Computed values

## an O vacancy near the interface of HfO2/SiO2 on Si0.75Ge0.25(001) strained to Si, 0.7 Å into the amorphous SiO2 from interface 1, the upper (001) face of Si0.75Ge0.25 against SiO2, total charge 0, reaction: Si-Si + H2 → Si-H + H-Si
RPBE results
remark: one path at one site in one model; the reactants have a lower arrangement; not checked against measurements
barrier for the forward reaction: 1.08 eV
EFS − EIS: -1.15 eV

## face-centered cubic Ir, V_Ir-mediated Pd_Ir diffusion, path: the lowest for long-range travel
r²SCAN results
remark: the same calculation in PBEsol missed its lab check
ΔVm (> 0 if the migration barrier rises under compression): 3.6 Å^3
minimum ∂Em/∂ε_biax over orientations, (111) plane, tensile strain positive: -164 meV/%
highest slope of migration energy vs. tensile biaxial strain in the (111) plane among hop orientations: -88 meV/%
lower limit over orientations of the slope of hopping barrier versus tensile strain, uniaxial loading along [100]: -191 meV/%
maximum strain derivative of the migration barrier over orientations, uniaxial stress along [100] (tensile strain positive): 48 meV/%

## OH-covered a-SiO2 with 4.1 OH nm⁻², reaction OH* + CF3COOH → O2CCF3* + H2O (surface group's replacement), 1.45 nm² surface cell
transition-state theory on HSE06-D3(BJ)//r2SCAN+rVV10 results
remark: not checked against measurements; one patch of a glass that a learned potential made
log10 of the rate constant in s⁻¹ from the adsorbed state at 300 °C: 1.5
log10 of the rate constant in s⁻¹ from the adsorbed state at 400 °C: 2.9

## bare alpha-Al2O3 (0001), Cl atom (bonded to Al of the surface) of reacted HCl (split into Cl (on Al) and H (on O)), surface concentration Γ = 0.73 nm⁻²
r2SCAN ΔSCF on r2SCAN+rVV10 geometries results
remark: its lab check passed, but had no case like this; other products may be lower
EB(Cl 2p3/2) (adsorbate-free surface E_vac = 0, calibrated to one experimental line): 203.65 eV